Simulation summary

formula, case, theory, remark, result
"InCl2(H2O)–PH2 + H3O⁺(aq) (In–P acid hydrolysis, InP cluster model)", "with 3 extra water molecules treated explicitly, 1 mol L⁻¹ etchant, via hydrolysis", PBE0-D3(BJ)/SMD//B3LYP-D4, this method missed its lab check; includes the metal's uptake of water; the metal may hold too few waters, "ΔG of the reactant complex vs. separated reactants (25 °C) 20.1 kJ mol⁻¹; G(TS1) − G(separated reactants) for H transfer at 25 °C 62.2 kJ mol⁻¹; Gibbs free energy of the intermediate (bond intact, no new ligand other than water on the metal) relative to the separated reactants at 25 °C 16.5 kJ mol⁻¹; G(TS2) − G(separated reactants) for the In–P bond-breaking step at 25 °C 34.9 kJ mol⁻¹; Gibbs energy ΔG of the post-reactive complex relative to the reactants at infinite separation (25 °C) 28.0 kJ mol⁻¹"
"aqueous cleavage of the Si-C bond of Si(OH)3-C≡CH (a cluster model of a low-k film, as made or after a plasma) by acid hydrolysis with H3O⁺", "plus 3 explicit H2O, etchant conc. 1 M, proceeding associatively", DLPNO-CCSD(T)/CBS//B3LYP-D4 plus ωB97M-V/SMD solvation, "this method missed its lab check; probably too high, as the hydronium must stay beside the bond", "ΔG of the reactant complex vs. separated reactants (25 °C) 33.4 kJ mol⁻¹; first transition-state free energy referenced to the reactants at infinite separation (silicon–oxygen bond formation, 25 °C) 83.7 kJ mol⁻¹; free energy of the adduct intermediate relative to the isolated reactants at 25 °C 78.7 kJ mol⁻¹; second transition-state free energy at 25 °C for silicon–carbon bond cleavage with 3 hydrogen transfers, referenced to infinitely separated reactants 161.9 kJ mol⁻¹; Gibbs energy ΔG of the post-reactive complex relative to the reactants at infinite separation (25 °C) -23.2 kJ mol⁻¹"
"aqueous GeCl2(OH)-OGeH3 + HF2⁻ reaction (Ge–O cleavage, GeO2 cluster model)", "plus 3 explicit H2O, etchant conc. 1 M, proceeding associatively", LC-ωPBE-D3(BJ)/SMD//B3LYP-D4, this method missed its lab check, "ΔG of the reactant complex vs. separated reactants (25 °C) 21.8 kJ mol⁻¹; first transition-state free energy referenced to the reactants at infinite separation (germanium–fluorine bond formation, 25 °C) 41.2 kJ mol⁻¹; free energy of intermediate 1 (adduct) at 25 °C with respect to the separated reactants 5.7 kJ mol⁻¹; G_rel of TS2 (Ge–F forming, 3 × H transfer, 25 °C, zero at isolated reactants) 37.3 kJ mol⁻¹; ΔG of the second intermediate vs. separated reactants (adduct, 25 °C) -0.2 kJ mol⁻¹; free energy of the third transition state (Ge-O bond breaking) with respect to the isolated reactants at 25 °C 26.5 kJ mol⁻¹"
oxidation of the Ga–As bond in the GaAs cluster model Ga(OH)2(H2O)-AsH2 by H2O2 in aqueous solution, "microsolvated by 2 additional H2O, c(etchant) = 1 mol/L, oxidation in multiple steps", LC-ωPBE-D3(BJ)/SMD//B3LYP-D4, this method missed its lab check; includes the metal's uptake of water; the metal may hold too few waters, "ΔG of the reactant complex vs. separated reactants (25 °C) 0.9 kJ mol⁻¹; Gibbs energy of the first transition state relative to the separated reactants (As-O forms, O-O breaks and 2 H transfers, 25 °C) 125.4 kJ/mol; Gibbs energy of the intermediate relative to the separated reactants (with the bond whole and no new group other than water on the metal after the oxidant has split, 25 °C) -292.0 kJ/mol; Gibbs energy of the second transition state relative to the separated reactants (Ga-O forms and Ga-As breaks, 25 °C) -276.4 kJ/mol; Gibbs energy ΔG of the post-reactive complex relative to the reactants at infinite separation (25 °C) -316.7 kJ mol⁻¹"